AlTi2Sc (space group No. 63)
functional: DFT (PBE)
largest atomic moment: 0.24 μB
magnetisation: 0.11 T
size of the spin polarisation at Fermi level: 28 %
lead of parallel spins over the best other order: 2 meV per magnetic atom

FeLaC2 (space group No. 38)
functional: r2SCAN meta-GGA
largest atomic moment: 1.98 μB
magnetisation: 0.00 T
size of the spin polarisation at Fermi level: 0.0 %
lead of parallel spins over the best other order: -116 meV per magnetic atom

Cs3Cu2O4 (space group Cmcm)
functional: r2SCAN+rVV10
largest atomic moment: 0.58 μB
magnetisation: 0.00 T
lead of parallel spins over the best other order: -2 meV per magnetic atom

Cr2CBr2 (space group No. 164)
functional: r2SCAN+rVV10
largest atomic moment: 2.39 μB
magnetisation: 0.00 T

Gd2Ca7O10 (space group No. 166)
functional: r2SCAN meta-GGA
largest atomic moment: 6.79 μB
magnetisation: 0.00 T
lead of parallel spins over the best other order: -5 meV per magnetic atom

VCoSiO5 (space group No. 9)
functional: r2SCAN+U
largest atomic moment: 2.58 μB
magnetisation: 0.00 T
lead of parallel spins over the best other order: -3.6 meV per magnetic atom

PtPd6Co2 (space group No. 65)
functional: r2SCAN meta-GGA
largest atomic moment: 2.36 μB
magnetisation: 0.59 T
size of the spin polarisation at Fermi level: 59 %
lead of parallel spins over the best other order: 17 meV per magnetic atom

KFeGe2O6 (space group Fdd2)
functional: r2SCAN+U
largest atomic moment: 3.81 μB
magnetisation: 0.00 T
lead of parallel spins over the best other order: -5 meV per magnetic atom

hexagonal Co3N
functional: r2SCAN meta-GGA
largest atomic moment: 1.36 μB
magnetisation: 0.00 T
size of the spin polarisation at Fermi level: 0.0 %
lead of parallel spins over the best other order: -21 meV per magnetic atom

Fe3Ti (space group No. 221)
functional: r2SCAN meta-GGA
largest atomic moment: 2.49 μB
magnetisation: 1.35 T
size of the spin polarisation at Fermi level: 93 %

Ti6BaS8 (space group No. 148)
functional: DFT (PBE)
largest atomic moment: 0.34 μB
magnetisation: 0.11 T
size of the spin polarisation at Fermi level: 69 %
lead of parallel spins over the best other order: 12 meV per magnetic atom

GaMnLiF7 (space group No. 9)
functional: r2SCAN+U
remark: the magnetic order is undecided
largest atomic moment: 3.28 μB
magnetisation: 0.43 T
lead of parallel spins over the best other order: 0.0 meV per magnetic atom

Ni2Fe4Y3Ge3Si3 (space group No. 44)
functional: r2SCAN meta-GGA
largest atomic moment: 2.44 μB
magnetisation: 0.00 T
size of the spin polarisation at Fermi level: 0.0 %
lead of parallel spins over the best other order: -12.8 meV per magnetic atom

IrUGe2 (space group No. 71)
functional: DFT (PBE)
largest atomic moment: 2.19 μB
magnetisation: 0.13 T
size of the spin polarisation at Fermi level: 60 %
lead of parallel spins over the best other order: -18 meV per magnetic atom

Mn2PCl (space group No. 187)
functional: r2SCAN+rVV10
largest atomic moment: 4.02 μB
magnetisation: 0.00 T
lead of parallel spins over the best other order: -222.3 meV per magnetic atom

CoNiSr2O6 (space group No. 12)
functional: r2SCAN meta-GGA
largest atomic moment: 1.36 μB
magnetisation: 0.00 T
lead of parallel spins over the best other order: -18 meV per magnetic atom

Gd2EuSe4 (space group No. 122)
functional: DFT (PBE)
largest atomic moment: 6.86 μB
magnetisation: 0.00 T
lead of parallel spins over the best other order: -19 meV per magnetic atom

GdGa2 (space group P63/mmc)
functional: DFT (PBE)
largest atomic moment: 7.04 μB
magnetisation: 0.00 T
size of the spin polarisation at Fermi level: 0.0 %
lead of parallel spins over the best other order: -5 meV per magnetic atom

Ni10Si3O16 (space group No. 166)
functional: r2SCAN+U
remark: the magnetic order is undecided
largest atomic moment: 1.72 μB
magnetisation: 0.34 T
lead of parallel spins over the best other order: -59 meV per magnetic atom

ThMnN3 (space group No. 221)
functional: r2SCAN meta-GGA
largest atomic moment: 2.16 μB
size of the spin polarisation at Fermi level: 0.0 %

MnSc3Si3 (space group No. 12)
functional: DFT (PBE)
largest atomic moment: 1.91 μB
magnetisation: 0.00 T
size of the spin polarisation at Fermi level: 0.0 %
lead of parallel spins over the best other order: -23 meV per magnetic atom

Ni3MgLi4O8 (space group No. 166)
functional: r2SCAN meta-GGA
remark: the magnetic order is undecided
largest atomic moment: 0.84 μB
magnetisation: 0.18 T
size of the spin polarisation at Fermi level: 100 %
lead of parallel spins over the best other order: 4 meV per magnetic atom

ReUC2 (space group No. 62)
functional: r2SCAN meta-GGA
largest atomic moment: 0.94 μB
magnetisation: 0.27 T
size of the spin polarisation at Fermi level: 70 %
lead of parallel spins over the best other order: 9 meV per magnetic atom

Mn3Tl2Se4 (space group No. 8)
functional: r2SCAN+rVV10
largest atomic moment: 4.12 μB
magnetisation: 0.00 T
lead of parallel spins over the best other order: -277 meV per magnetic atom

Fe2VS4 (space group Cc)
functional: r2SCAN+rVV10
largest atomic moment: 3.42 μB
magnetisation: 0.00 T
lead of parallel spins over the best other order: -198 meV per magnetic atom

Rh8B (space group No. 225)
functional: r2SCAN meta-GGA
largest atomic moment: 0.07 μB
magnetisation: 0.05 T
size of the spin polarisation at Fermi level: 6 %
lead of parallel spins over the best other order: 0.0 meV per magnetic atom

LiVF3 (space group Cmc21)
functional: r2SCAN+U
largest atomic moment: 2.25 μB
magnetisation: 0.00 T
lead of parallel spins over the best other order: -15 meV per magnetic atom

Zn2Zr7Te2 (space group No. 44)
functional: r2SCAN meta-GGA
largest atomic moment: 0.17 μB
magnetisation: 0.00 T
size of the spin polarisation at Fermi level: 0.0 %
lead of parallel spins over the best other order: -1 meV per magnetic atom

Cu3Te2O6F2 (space group No. 12)
functional: r2SCAN+D4
largest atomic moment: 0.71 μB
magnetisation: 0.07 T
lead of parallel spins over the best other order: -7 meV per magnetic atom

FeCo3Cs3O8 (space group No. 3)
functional: r2SCAN+U
largest atomic moment: 3.57 μB
magnetisation: 0.00 T
lead of parallel spins over the best other order: -425.1 meV per magnetic atom

CoWSi (space group No. 40)
functional: r2SCAN meta-GGA
remark: the magnetic order is undecided
largest atomic moment: 0.23 μB
magnetisation: 0.05 T
size of the spin polarisation at Fermi level: 1 %
lead of parallel spins over the best other order: 1 meV per magnetic atom

LiFeO2 (space group I-42d)
functional: r2SCAN+U
largest atomic moment: 3.70 μB
magnetisation: 0.00 T
lead of parallel spins over the best other order: -277.4 meV per magnetic atom
expt.: LiFeO2 (tetragonal, I41/amd): ordered moment 4.5 μB (for Fe, 77 K)